Computed values

amorphous indium-zinc oxide (2:1 In:Zn), In atom (bonded to 6 O; 3.37 Å from the defect) at an O vacancy (charge +2; the missing O was bonded to 3 In; nearest metals In at 2.0 Å, In at 2.0 Å, In at 2.2 Å, In at 3.4 Å and In at 3.4 Å) by HSE06 on r2SCAN geometries (remark: such values missed their lab check, which had only other elements; a learned potential made the glass) => C_Q (e²qQ/h) of ¹¹⁵In 258 MHz
amorphous In-Ga-Zn-O (In:Ga:Zn = 2:1:3), In atom (neighbours O at 2.07, 2.14, 2.14, 2.20, 2.23 and 2.62 Å; nearest metal Zn at 2.86 Å; 2.53 Å from the defect) at interstitial H (charge +1; as a hydroxyl; nearest metals Zn at 2.4 Å, In at 2.5 Å, Zn at 2.7 Å, In at 2.7 Å and Ga at 3.0 Å) by LAK on r2SCAN geometries (remark: such values missed their lab check, which had only other elements; a learned potential made the glass; includes a lasting rearrangement of the glass) => C_Q (e²qQ/h) of ¹¹⁵In -193 MHz, EFG asymmetry parameter η 0.45
amorphous indium-zinc oxide (5:1 In:Zn), In atom (bonded to 6 O at 2.05 to 2.33 Å), defect-free, melt-quenched sample 7 by r²SCAN (remark: such values missed their lab check, which had only other elements; a learned potential made the glass; the sign means little, as η is near 1) => C_Q (e²qQ/h) of ¹¹⁵In 162 MHz, EFG asymmetry parameter η 0.99
amorphous indium-gallium oxide (1:2 In:Ga), In atom (bonded to 6 O; 3.71 Å from the defect) at interstitial H (charge +1; as a hydroxyl; nearest metals Ga at 2.3 Å, In at 2.4 Å, In at 2.6 Å, Ga at 2.7 Å and In at 2.9 Å) by r²SCAN (remark: such values missed their lab check, which had only other elements; a learned potential made the glass) => C_Q (e²qQ/h) of ¹¹⁵In 192 MHz, EFG asymmetry parameter η 0.53
amorphous indium-gallium oxide (2:1 In:Ga), In atom (with a share of the trapped electrons; neighbours O at 2.17, 2.21, 2.26, 2.32 and 2.36 Å; nearest metal In at 2.87 Å; 2.81 Å from the defect) at interstitial H (charge -1; as a hydroxyl; nearest metals Ga at 2.4 Å, In at 2.5 Å, In at 2.7 Å, In at 2.7 Å and In at 2.8 Å) by r²SCAN (remark: such values missed their lab check, which had only other elements; a learned potential made the glass; metals trap two of the electrons, and in HSE06 such forms are almost never as stable as charge +1) => C_Q (e²qQ/h) of ¹¹⁵In -187 MHz, EFG asymmetry parameter η 0.78
amorphous In-Ga-Zn-O (In:Ga:Zn = 2:1:2), In atom (bonded to 6 O; 2.50 Å from the defect) at interstitial H (charge +1; as a hydroxyl; nearest metals In at 2.5 Å, In at 2.5 Å, In at 2.7 Å, Zn at 3.0 Å and In at 3.3 Å) by r²SCAN (remark: such values missed their lab check, which had only other elements; a learned potential made the glass) => C_Q (e²qQ/h) of ¹¹⁵In 256 MHz, EFG asymmetry parameter η 0.54
amorphous indium-gallium oxide (3:1 In:Ga), In atom (bonded to 5 O at 2.04 to 2.21 Å), defect-free, melt-quenched sample 8 by HSE06 on r2SCAN geometries (remark: such values missed their lab check, which had only other elements; a learned potential made the glass; the sign means little, as η is near 1) => C_Q (e²qQ/h) of ¹¹⁵In -198 MHz
amorphous In-Ga-Zn-O (In:Ga:Zn = 3:1:1), In atom (bonded to 5 O; to 6 O without the defect; 2.91 Å from the defect) at interstitial H (charge -1; as a hydroxyl; nearest metals Zn at 2.5 Å, Ga at 2.7 Å, In at 2.7 Å, Zn at 2.7 Å and In at 2.9 Å) by LAK on r2SCAN geometries (remark: such values missed their lab check, which had only other elements; a learned potential made the glass; it may ionize in a larger cell; metals trap two of the electrons, and in HSE06 such forms are almost never as stable as charge +1) => C_Q (e²qQ/h) of ¹¹⁵In -170 MHz
amorphous In-Ga-Zn-O (In:Ga:Zn = 4:1:1), In atom (bonded to 6 O at 2.13 to 2.53 Å), defect-free, melt-quenched sample 7 by r²SCAN (remark: such values missed their lab check, which had only other elements; a learned potential made the glass) => C_Q (e²qQ/h) of ¹¹⁵In 169 MHz, EFG asymmetry parameter η 0.73
amorphous indium-zinc oxide (1:3 In:Zn), In atom (bonded to 4 O; to 5 O without the defect; 2.41 Å from the defect) at an O vacancy holding one H (charge +1; as H on metal; the missing O was bonded to 2 In and 2 Zn; nearest metals Zn at 1.9 Å, Zn at 2.2 Å, In at 2.4 Å, In at 2.4 Å and Zn at 3.1 Å) by r²SCAN (remark: such values missed their lab check, which had only other elements; a learned potential made the glass) => C_Q (e²qQ/h) of ¹¹⁵In 188 MHz, EFG asymmetry parameter η 0.61
amorphous-phase In$_{2}$O$_{3}$, In atom (bonded to 6 O; 3.95 Å from the defect) at an O vacancy with one H 2.6 Å away (charge -1; as H on metal; the missing O was bonded to 4 In; the metals nearest to the vacant site are In at 1.8 Å, In at 2.1 Å, In at 2.3 Å, In at 3.0 Å and In at 3.9 Å) by r²SCAN (remark: such values missed their lab check, which had only other elements; a learned potential made the glass; it may ionize in a larger cell; metals trap two of the electrons, and in HSE06 such forms are almost never as stable as charge +1) => C_Q (e²qQ/h) of ¹¹⁵In -139 MHz, EFG asymmetry parameter η 0.63
amorphous indium-zinc oxide (1:5 In:Zn), In atom (bonded to 6 O; 3.47 Å from the defect) at an O vacancy (charge +2; the missing O was bonded to 4 Zn; nearest metals Zn at 2.0 Å, Zn at 2.1 Å, Zn at 2.3 Å, Zn at 2.5 Å and Zn at 3.3 Å) by HSE06 on r2SCAN geometries (remark: such values missed their lab check, which had only other elements; a learned potential made the glass; includes a lasting rearrangement of the glass; the sign means little, as η is near 1) => C_Q (e²qQ/h) of ¹¹⁵In 224 MHz
amorphous In-Ga-Zn-O (In:Ga:Zn = 5:1:6), In atom (bonded to 5 O at 2.05 to 2.40 Å), defect-free, melt-quenched sample 7 by r²SCAN (remark: such values missed their lab check, which had only other elements; a learned potential made the glass) => C_Q (e²qQ/h) of ¹¹⁵In -174 MHz, EFG asymmetry parameter η 0.40
amorphous In-Ga-Zn-O (In:Ga:Zn = 10:1:1), In atom (neighbours O at 2.17, 2.20, 2.21, 2.29 and 2.31 Å; H at 1.81 Å; nearest metal In at 3.36 Å; 1.81 Å from the defect) at interstitial H (charge -1; as H on metal; nearest metals In at 1.8 Å, In at 2.6 Å, In at 2.9 Å, In at 3.0 Å and In at 3.1 Å) by HSE06 on r2SCAN geometries (remark: such values missed their lab check, which had only other elements; a learned potential made the glass; the structure isn't a minimum in HSE06; usually not the lowest form at this charge) => C_Q (e²qQ/h) of ¹¹⁵In -287 MHz, EFG asymmetry parameter η 0.55
amorphous In-Ga-Zn-O (In:Ga:Zn = 2:3:1), In atom (bonded to 4 O; to 5 O without the defect; 2.80 Å from the defect) at an O vacancy (charge 0; the missing O was bonded to 3 In and 1 Ga; nearest metals In at 1.7 Å, In at 2.3 Å, Ga at 2.5 Å, Ga at 2.8 Å and In at 2.8 Å) by r²SCAN (remark: such values missed their lab check, which had only other elements; a learned potential made the glass) => C_Q (e²qQ/h) of ¹¹⁵In -182 MHz, EFG asymmetry parameter η 0.31
amorphous In-Ga-Zn-O (In:Ga:Zn = 3:2:1), In atom (neighbours O at 2.05, 2.08, 2.09, 2.13 and 2.61 Å; nearest metal Ga at 3.18 Å; 2.47 Å from the defect) at an O vacancy (charge +2; the missing O was bonded to 2 In, 1 Ga and 1 Zn; nearest metals In at 2.5 Å, Zn at 2.5 Å, In at 2.6 Å, Ga at 3.1 Å and Ga at 3.1 Å) by r²SCAN (remark: such values missed their lab check, which had only other elements; a learned potential made the glass) => C_Q (e²qQ/h) of ¹¹⁵In -252 MHz, EFG asymmetry parameter η 0.45